First-principles data

[r2SCAN+rVV10] GeTe2O8 (space group C2/m), temperature: 300: c-axis lattice thermal conductivity at 300 K from the Boltzmann transport equation with r2SCAN = 3.84 W/mK
[DFT-r2SCAN] sodium iodate (NaIO3) (space group R3c), temperature: 300: c-axis lattice thermal conductivity at 300 K from the Boltzmann transport equation with r2SCAN = 1.21 W/mK
[DFT-r2SCAN] Ra6TmAc(BO3)6 (space group R-3), temperature: 300: c-axis lattice thermal conductivity at 300 K from the Boltzmann transport equation with r2SCAN = 0.78 W/mK
[r2SCAN+rVV10] Cd4AsPI2 (space group Pc), temperature: 300: c-axis lattice thermal conductivity at 300 K from the Boltzmann transport equation with r2SCAN = 0.51 W/mK
[r2SCAN+rVV10] Te8S (space group C2), temperature: 300: c-axis lattice thermal conductivity at 300 K from the Boltzmann transport equation with r2SCAN = 1.50 W/mK
[r2SCAN+rVV10] gold monosulfide (AuS) (space group C2/m), temperature: 300: c-axis lattice thermal conductivity at 300 K from the Boltzmann transport equation with r2SCAN = 10.37 W/mK
[DFT-r2SCAN] NaAgZn4Sc2O8 (space group R-3m), temperature: 300: c-axis lattice thermal conductivity at 300 K from the Boltzmann transport equation with r2SCAN = 3.76 W/mK
[DFT-r2SCAN] Ag3Cu3Ta2Te8 (space group R3m), temperature: 300: c-axis lattice thermal conductivity at 300 K from the Boltzmann transport equation with r2SCAN = 1.76 W/mK